Q: What does r²SCAN give for orthorhombic MgCrFe2B4 (Pmmm, no. 47) (remark: doubtful: it includes the strain energy of another functional's geometry)?
A: The formation energy is -0.2 eV/atom.

Task: estimate the MS-PBEl result for C4H10S (P1) (remark: doubtful: it includes the strain energy of another functional's geometry).
Answer: formation energy -0.2 eV/atom

Task: estimate the MACE-MPA-0 (machine-learned potential) result for trigonal Sr3Ag2Zn2Sb4 (P-3m1, no. 164).
Answer: formation energy -0.6 eV/atom

Task: estimate the r²SCAN result for tetragonal Ir4Pt5 (I4/mmm, no. 139).
Answer: formation energy 0.1 eV/atom

Task: estimate the rMS-RPBEl result for tetragonal ordered Sn0.75Ge0.25 (I-42d, no. 122).
Answer: formation energy 0.1 eV/atom

Q: What does BEEF-vdW give for cubic Fe2Al3Sn (Fd-3m, no. 227)?
A: The formation energy is 0.0 eV/atom.

Task: estimate the PET-MAD-S 1.6 (machine-learned potential) result for trigonal AgAlSe2 (P3m1, no. 156).
Answer: formation energy -0.6 eV/atom

Q: What does LDA give for hexagonal Y3IrCuNiAl3 (P-62m, no. 189) (remark: doubtful: it includes the strain energy of another functional's geometry)?
A: The formation energy is -0.7 eV/atom.